First-principles data

Crystal; Space group; System; Functional; Remark; Result
SiC; F-43m; interstitial H at the Si core of the Lomer edge dislocation, Burgers vector 1/2⟨110⟩, line along ⟨110⟩, glide plane (001), core structure: 5/7 ring, one defect per 12.3 Å of line; DFT (r2SCAN); "not checked against measurements; the crystal between the cell's cores is strongly sheared"; "charge transition level ε(+1/0) at the dislocation core, relative to the bulk VBM 1.45 eV; bulk defect level (+1/-1) above Ev 1.30 eV"
HCl-treated amorphous HfO2 with 1.7 HCl/nm² adsorbed on a surface that started with 6.7 OH/nm²; -; surface unit cell of 1.20 nm²; r²SCAN+rVV10; one patch of a glass that a learned potential made; "highest occupied state of the slab's upper half relative to the vacuum level -6.21 eV; local LUMO energy in the slab's upper half (vacuum level as zero) -1.92 eV"
loss of one Br atom from adsorbed AlBrCl2 to the surface, forming AlCl2* and Br*, on Al-terminated Al3Ti(110); -; -; harmonic transition-state theory on optB88-vdW//rev-vdW-DF2; the same calculation in rev-vdW-DF2 missed its lab check on barriers; "log10(kf/s⁻¹) at 200 °C 10.9; log10(kf/s⁻¹) at 300 °C 11.2; log10(kf/s⁻¹) at 400 °C 11.4; log10 kb (s⁻¹ per site, unit coverages) at 300 °C 11.8; log10 of the reactive sticking coefficient at 300 °C 0.0"
β-Si3N4; -; complex formed by a phosphorus substitutional on silicon and a hydrogen interstitial defect, charge 0, atom: N with 1 P at 1.73 Å and 2 Si at 1.75 Å, 1.7 Å from the defect; DFT (r2SCAN); -; "ground-state Bader charge of N -2.23 e; Bader charge difference Δq of N (defective minus pristine crystal) 0.08 e"
RuO2 on I-precovered Ru(0001) (5.9 I/nm²); -; 1.02 nm² surface supercell; r²SCAN+rVV10//rev-vdW-DF2; the same calculation in rev-vdW-DF2 missed its lab check on clean surfaces; "adsorption energy E_ads (negative = bound) -4.36 eV; adsorption energy penalty vs. the clean surface (positive = weaker binding) 1.15 eV"
amorphous SiO2 with 4.1 OH per nm²; -; "reaction O-H* + HfCp2Cl2 → O-Hf(C5H5)2Cl* + HCl (HfCp2Cl2 = dichlorobis(cyclopentadienyl)hafnium) at a full inhibitor layer of bis(dimethylamino)dimethylsilane (bound by SiMe2(NMe2)2 + H* → SiC4H12N* + C2H7N; 2.1 per nm²), 1.45 nm² cell"; rev-vdW-DF2//r²SCAN+rVV10; "not checked against measurements; one patch of a glass that a learned potential made; the slab has a lower form"; "reaction energy to the adsorbed products, relative to the separated reactants 1.06 eV; reaction energy to the fully separated products, referenced to the separated reactants 1.22 eV"
gas-phase bond fission of GeCl3(OH) yielding GeCl2(OH) + Cl; -; -; CCSD(T)//ωB97X-D3(BJ); not checked against measurements; energy required to break the bond at T = 0 K 3.94 eV
layered hexagonal (held flat) AlN with Sc on 33.3% of the cation sites; -; clamped to the wurtzite phase's (0001) plane at +2% biaxial strain, one quasi-random Al32Sc16N48 cell; DFT (LDA); not checked against measurements; "cell length a 3.310 Å; unit-cell edge c 4.329 Å"
one Ag atom on free-standing graphene with a single C vacancy under 2% biaxial tensile strain; -; adsorption minimum, periodically repeated 71-atom sheet; r²SCAN+rVV10; -; work function of the face carrying the atom 4.03 eV
N–Cl pair (neutral atoms, isolated); -; ΔE = E_pair − ΣE_atom, lowest electronic state identified; scalar-relativistic Hartree-Fock; not checked against measurements; "interaction energy at a separation of 0.35 Å 825.7 eV; interaction energy at a separation of 0.4 Å 590.7 eV; interaction energy at a separation of 0.45 Å 437.8 eV; interaction energy at a separation of 0.5 Å 335.1 eV; interaction energy at a separation of 0.6 Å 208.9 eV; interaction energy at a separation of 0.7 Å 125.3 eV"
zinc-blende BN; -; carbon substitutional on boron, N_defect = 1e20 cm^-3, charge state +1, free-carrier scattering omitted; r²SCAN + T-matrix and Boltzmann transport; "this method missed its lab check on dopants that give free carriers; the defect's scattering is probably a little low"; "average phonon-defect scattering rate at 3 THz due to force-constant changes only 0.0036 ns⁻¹; average phonon-defect scattering rate at 4 THz due to force-constant changes only 0.013 ns⁻¹; average phonon-defect scattering rate at 6 THz due to force-constant changes only 0.079 ns⁻¹; average phonon-defect scattering rate at 8 THz due to force-constant changes only 0.27 ns⁻¹; average phonon-defect scattering rate at 12 THz due to force-constant changes only 1.6 ns⁻¹; average phonon-defect scattering rate at 16 THz due to force-constant changes only 6.5 ns⁻¹"
gas-phase reaction LaMe3 + NH3 → LaMe2(NH2) + CH4; -; -; PBE0-D3(BJ); not checked against measurements; "molar enthalpy of reaction, Δ_rH_m, at 298 K -115.6 kJ/mol; entropy change of the reaction at 298 K and 1 bar -6 J/(mol K)"